compound & space group & case & functional & remark & result \\
\hline
Mo(PF₃)₄(ads) → Mo(PF₃)₃(ads) + PF₃(ads) on Mo(110) & - & - & rev-vdW-DF2 & this method puts whole depositions too far uphill & reaction energy for separately adsorbed reactants and products -0.70 eV \\
H at an interstitial site in amorphous In-Ga-Zn oxide (In:Ga:Zn = 1:2:1 at. ratio) & - & 171-atom model no. 3, EF = E_CBM, chemical potential from ½H₂ & DFT (r2SCAN) & a learned potential made the glass; not checked against measurements; includes a lasting rearrangement of the glass & formation energy E_f at the most favorable site for OH with two neighboring trapped electrons at charge -1 0.66 eV \\
gas-phase reaction MoOCl4 → MoCl4 + O & - & - & r²SCAN-D4//PBE0-D3(BJ) & not checked against measurements & bond dissociation energy at 298 K (as an enthalpy) 487.4 kJ mol⁻¹ \\
TiN & Fm-3m & free-standing 0.21 nm thick (100) film, 1 atomic layer & RPBE on rescaled r²SCAN geometries & not checked against measurements & formation energy per atom relative to the parent bulk crystal at 0 K 0.905 eV/atom; excess energy normalized by the nominal surface area at 0 K 1.59 J/m2 \\